First-principles data

Q: What does r2SCAN meta-GGA give for one impact of a neutral 12 eV H atom on bare Si(100)-p(2×2) surface with asymmetric dimers (perpendicular impact, aimed 1.79 Å laterally from a surface Si at the very top and 0.84 Å from a deeper Si 1.4 Å beneath the top, 0 K slab, at the instant of greatest force on the projectile) (remark: not checked against measurements; one trajectory, not a mean)?
A: The E_pot − E_pot(slab at rest, projectile at ∞) is 2.40 eV.

Task: estimate the PBEsol on r²SCAN geometries result for one impact of a neutral 50 eV Ar atom on bare W(110) (incident at 30° from the normal, on a line that passes 0.55 Å from W at the top and 0.63 Å from W 2.1 Å below the top, slab at 0 K, at the moment of the greatest force on the projectile) (remark: not checked against measurements; one trajectory, not a mean).
Answer: E_pot − E_pot(slab at rest, projectile at ∞) 33.63 eV

Q: What does PBEsol on r²SCAN geometries give for one impact of a neutral 25 eV H atom on rearranged form of amorphous Si3N4 with F and NH (incident along the normal, on a line that passes 1.77 Å from H 0.7 Å above the top and 1.30 Å from N at the top, slab at 0 K, at the moment of the greatest force on the projectile) (remark: not checked against measurements; one trajectory, not a mean; a learned potential made the glass)?
A: The E_pot − E_pot(slab at rest, projectile at ∞) is 15.38 eV.

Task: estimate the r²SCAN+rVV10 on r²SCAN geometries result for one impact of a neutral 25 eV O atom on amorphous SiO2 with 1.4 free OH groups per nm² (incident along the normal, aimed at a point 0.1 Å from the highest Si atom, on a line that passes 1.28 Å from O at the top and 1.96 Å from H 0.1 Å above the top, slab at 0 K, at the moment of the greatest force on the projectile) (remark: not checked against measurements; one trajectory, not a mean; a learned potential made the glass).
Answer: E_pot − E_pot(slab at rest, projectile at ∞) 16.70 eV

Q: What does PBEsol on r²SCAN geometries give for one impact of a neutral 25 eV Ar atom on hydroxylated monoclinic HfO2(001), with 7.6 bridging OH per nm², after adding 7.6 HF per nm² (incident along the normal, aimed at a point 0.1 Å from the highest Hf atom, on a line that passes 0.70 Å from F at the top and 1.99 Å from H at the top, slab at 0 K, at the moment of the greatest force on the projectile) (remark: not checked against measurements; one trajectory, not a mean)?
A: The E_pot − E_pot(slab at rest, projectile at ∞) is 7.07 eV.

Task: estimate the PBEsol on r²SCAN geometries result for one impact of a neutral 5 eV Cl atom on pristine Ru(0001) (perpendicular impact, aimed 0.77 Å laterally from a surface Ru at the very top and 1.30 Å from a deeper Ru 2.0 Å beneath the top, 0 K slab, at the instant of greatest force on the projectile) (remark: not checked against measurements; one trajectory, not a mean).
Answer: E_pot − E_pot(slab at rest, projectile at ∞) 1.30 eV